## NbMoCo (space group Fddd)
r²SCAN results
mean ε2 over 800–2500 nm (interband only, no Drude term): 64